The etch step F2(g) → F (on a further Si) + F (on a further Si and its neighbour Si), with the surface's Si-Si parted (the first reaction of F2 near the C-Si dimer bond of (*Si)2(*SiF)CF; C in place of the reacting Si atom) on Si(100)-(2×1), with one F on each dimer atom (1.18 nm² cell) was studied in RPBE//r²SCAN+rVV10 (remark: not checked against measurements), where its energy change on adsorption of the intact reactant (negative if bound) equals 0.17 eV and its product energy minus the sum of the isolated reactant energies equals -5.08 eV.

Within RPBE//r²SCAN+rVV10, the reaction O-H* + ZrCp(NMe2)3 → O-Zr(C5H5)(NMe2)2* + HNMe2 (first ligand exchange) on α-cristobalite SiO2(101) with 4.9 single silanols per nm² (1.63 nm² cell) (remark: not checked against measurements) is found to have an energy of adsorption before reaction, with negative values for bound states of 0.32 eV, a net reaction energy including product desorption, from separated reactants to separated products of -0.92 eV, a best-site reaction energy including product desorption, from separated reactants to separated products (best of the sites found) of -0.89 eV, a pre-desorption reaction energy, from separated reactants to adsorbed products of 0.74 eV and a desorption energy E_des (gaseous product) of -1.67 eV.